First-principles data

HSE06-D3(BJ)//r²SCAN+rVV10 gives the ligand transfer F* + SiHCl(CH3)2 → Cl* + SiHF(CH3)2, which hands Cl to a top Si atom (originally bonded to 3 O and 1 F) on amorphous SiO2 with 4.1 F per nm² (1.45 nm² cell) (remark: r2SCAN+rVV10 missed its lab check on barriers; one patch of a glass that a learned potential made) an intrinsic activation energy (relative to the adsorbed reactant) of 1.88 eV, a transition-state energy vs. reactants at infinite separation of 1.32 eV, a reverse barrier from the adsorbed products of 1.49 eV and an overall energy barrier, desorption included (largest energy rise from any state to any later state) of 1.88 eV.

optB88-vdW//r²SCAN+rVV10 predicts that the reaction N-H* + HfCp2Me2 → N-Hf(C5H5)Me2* + CpH (HfCp2Me2 = bis(cyclopentadienyl)dimethylhafnium) on a-Si₃N₄ with an areal density of 4.3 per nm² for NH₂ and 4.3 per nm² for NH (1.16 nm² cell) (remark: r2SCAN+rVV10 missed its lab check on barriers; an approximate top, which may be no true saddle; its edge-sharing tetrahedra may be unusually reactive; one patch of a glass that a learned potential made; the slab has a lower form) has an E_a from the adsorbed state of 1.94 eV and an E_TS − E(separated reactants) of 0.96 eV.

ωB97M-V//r²SCAN+rVV10 with a CCSD(T) cluster correction gives the reaction SiHCl3(g) + H* → SiHCl2* + HCl(g) (exchange with a surface group; the two bonds swap partners) at a surface Si atom that is rebonded to a step on H-covered Si(001)-2×1 with rebonded SB steps (4.73 nm² cell) (remark: not checked against measurements) an activation barrier from the adsorbed state of 2.16 eV, a saddle-point energy relative to the separated reactants of 1.73 eV, a reverse barrier from the adsorbed products of 1.51 eV and an overall activation energy, largest rise from any state to a later one, with desorption included of 2.16 eV.

RPBE//r²SCAN+rVV10 predicts that the reaction O-AlEt2* + H2O → O-AlEt(OH)* + C2H6 (co-reactant's ligand exchange; following O-H* + AlEt3 → O-AlEt2* + C2H6; the grafted Al is bonded to one O and one OH of the surface) on hydroxylated α-Al₂O₃ substrate, (0001) face, bridging OH site density 15.3 nm⁻² (1.37 nm² cell) (remark: r2SCAN+rVV10 missed its lab check on barriers) has an activation barrier from the adsorbed state of 1.02 eV, a saddle-point energy relative to the separated reactants of 0.75 eV and a reverse barrier from the adsorbed products of 2.48 eV.

RPBE//r²SCAN+rVV10 gives the etch step (*Ge)2(*SiH)GeF + HF(g) + H2O(g) → (*Ge)(*SiH)GeF2 + *GeH + H2O(g) (HF breaking the Ge-Ge back bond, with H2O as the proton's relay) on Si₀.₅Ge₀.₅(100)-(2×1) slab with every dimer atom bonded to a single H (1.22 nm² cell) (remark: r2SCAN+rVV10 missed its lab check on barriers; one random arrangement of the alloy) an intrinsic activation energy (relative to the adsorbed reactant) of 1.81 eV, a transition-state energy vs. reactants at infinite separation of 1.39 eV and a reverse barrier from the adsorbed products of 1.04 eV.